formula	case	method	remark	harmonic wavenumber [cm-1]
α-cristobalite SiO2(101) with 4.9 single silanols per nm²	gain peak (mostly the O-H stretch of hydrogen-bonded OH bonded to Si; the higher in wavenumber of 2 such) in the infrared difference spectrum (after less before, reacting groups only, field normal to the surface, 20 cm-1 line width) of the step O-MoCl4* + H2O → O-MoCl3(OH)* + HCl (earlier: MoCl5 binds at O-H and loses Cl as HCl), 1.6 nm² cell	r2SCAN+rVV10	such values missed their lab check in r2SCAN+rVV10; the product may have lower forms	3653